Calculated properties

LAK on r2SCAN geometries run on amorphous InGaZnO4, O atom (bonded to 1 In, 1 Ga and 2 Zn; 2.66 Å from the defect) at interstitial H (charge +1; as a hydroxyl; nearest metals In at 2.5 Å, Ga at 2.5 Å, Zn at 2.5 Å, In at 2.5 Å and In at 3.0 Å) (remark: such values missed their lab check; a learned potential made the glass) finished: ¹⁷O NMR quadrupolar coupling parameter C_Q = -2.01 MHz